Calculated properties

FeI2 (C2/m), (11-1) surface, ending in I over Fe | r²SCAN+U+rVV10 | outer atoms move out from slab middle (I) 0.28 Å
Sr2GaSbO6 (Fm-3m), (110) surface, ending in half a plane of O over Sr2GaSbO2 | r2SCAN meta-GGA | outer atoms move out from slab middle (O) -0.23 Å
NaCuF3 (P21/c), (001) surface, ending in Na over F | r2SCAN meta-GGA | outer atoms move out from slab middle (Na) -0.21 Å
InGa2AlO6 (#15), (1 0 0) face, Ga termination above O | r2SCAN meta-GGA | outer atoms move out from slab middle (Ga) -0.63 Å
NaCrF6 (#62), (1 0 1) face, 2 F (out of 3 F) termination above F, F (out of 3 F) and Cr | r²SCAN+U | outer atoms move out from slab middle (F) -0.10 Å
Nb4Co4Si7 (#139), (1 0 0) face, 2 Si termination above Si | r2SCAN meta-GGA | outer atoms move out from slab middle (Si) 0.01 Å
TiCrAs2 (#164), (10-10) face, As termination above Cr | r2SCAN meta-GGA | outer atoms move out from slab middle (As) 0.03 Å
CaCo(CO3)2 (#148), (10-14) face, O termination above O and C | r²SCAN+U | outer atoms move out from slab middle (O) -0.12 Å
Li2AgPb (#216), (1 0 0) face, a half layer of LiAg termination above LiPb | r2SCAN meta-GGA | outer atoms move out from slab middle (Li) -0.09 Å | outer atoms move out from slab middle (Ag) -0.54 Å
EuCuTeF (P4/nmm), (102) surface, ending in CuF over Te | r2SCAN meta-GGA | outer atoms move out from slab middle (Cu) -0.72 Å | outer atoms move out from slab middle (F) -0.12 Å
C12H12F4O8Zn (#2), (0 1 -1) face, a half layer of H termination above H | r²SCAN+rVV10 | outer atoms move out from slab middle (H) -0.01 Å
ordered Zr2Ge0.5Si0.5 (#124), (1 0 1) face, 2 Zr termination above GeSi | r2SCAN meta-GGA | outer atoms move out from slab middle (Zr) -0.15 Å
Ti2ZnGa3 (#65), (1 3 1) face, Ti2ZnGa3 termination above Ti2ZnGa3 | r2SCAN meta-GGA | outer atoms move out from slab middle (Ti) -0.13 Å | outer atoms move out from slab middle (Zn) 0.17 Å
Sb3AsTe6 (#11), (1 0 -1) face, Te termination above Sb | r²SCAN+rVV10 | outer atoms move out from slab middle (Te) -0.09 Å
C15b ZrCu5, (1 1 0) face, a half layer of Cu termination above ZrCu3 | r2SCAN meta-GGA | outer atoms move out from slab middle (Cu) -0.09 Å
Sc2(SeO3)(SeO4)(TeO3) (#14), (0 0 1) face, O termination above O, Se and Te | r2SCAN meta-GGA | outer atoms move out from slab middle (O) -0.62 Å